a-InGaZnO (In:Ga:Zn = 10:1:1), O atom (bonded to 3 In and 1 Zn; 3.58 Å from the defect) at an O vacancy (charge +2; the missing O was bonded to 3 In; nearest metals In at 2.1 Å, In at 2.3 Å, In at 2.5 Å, In at 2.9 Å and In at 3.4 Å); HSE06 on r2SCAN geometries (remark: such values missed their lab check; a learned potential made the glass; the sign means little, as η is near 1); ¹⁷O quadrupole coupling constant (C_Q) 2.26 MHz
amorphous phase of InGaZnO₄ (270 K/ps quench), O atom (neighbours Ga at 1.83 Å (which has 4 O), Zn at 1.83 Å (3 O), Zn at 1.94 Å (4 O); 2.72 Å from the defect) at an O vacancy holding one H (charge -1; as H on metal; the missing O was bonded to 1 In, 1 Ga and 2 Zn; nearest metals Ga at 1.9 Å, Zn at 2.4 Å, Zn at 2.5 Å, In at 2.9 Å and Ga at 3.4 Å); LAK on r2SCAN geometries (remark: such values missed their lab check; a learned potential made the glass; it may ionize in a larger cell; metals trap two of the electrons, and in HSE06 such forms are almost never as stable as charge +1); ¹⁷O quadrupole coupling constant (C_Q) 4.04 MHz; quadrupole asymmetry parameter η 0.52
a-InGaZnO (In:Ga:Zn = 3:2:1), O atom (bonded to 2 In and 1 Zn; 2.92 Å from the defect) at an O vacancy holding one H (charge +1; as H on metal; the missing O was bonded to 3 In and 1 Ga; nearest metals Ga at 2.1 Å, In at 2.2 Å, In at 2.3 Å, In at 2.6 Å and Zn at 3.6 Å); HSE06 on r2SCAN geometries (remark: such values missed their lab check; a learned potential made the glass); ¹⁷O quadrupole coupling constant (C_Q) 5.97 MHz
a-InGaZnO (In:Ga:Zn = 2:1:2), O atom (of a hydroxyl; neighbours In at 2.12 Å (which has 6 O), Zn at 2.15 Å (5 O), In at 2.34 Å (6 O); H at 1.005 Å; 1.0 Å from the defect) at interstitial H (charge +1; as a hydroxyl; nearest metals In at 2.5 Å, In at 2.7 Å, In at 2.8 Å, Zn at 2.8 Å and In at 2.9 Å); HSE06 on r2SCAN geometries (remark: such values missed their lab check; a learned potential made the glass; includes a lasting rearrangement of the glass); ¹⁷O quadrupole coupling constant (C_Q) -4.02 MHz; quadrupole asymmetry parameter η 0.86